Calculated properties

formula & system & method & remark & closest O···O contact between the adsorbed molecule and the surface [Å] & precursor Ru height relative to the top of the undisturbed layer (highest heavy atom) [Å] & Q_Bader(adsorbate) [e] \\
\hline
β-Si3N4(0001) with 6.0 OH and 6.0 NH per nm² & tricarbonyl(trimethylenemethane)ruthenium adsorbed on a full inhibitor layer of bis(dimethylamino)dimethylsilane (bound by SiMe2(NMe2)2 + H* → SiC4H12N* + C2H7N; 2.0 per nm²), 1.50 nm² cell & r²SCAN+rVV10 & the slab has a lower form & 2.89 & 2.8 & -0.02 \\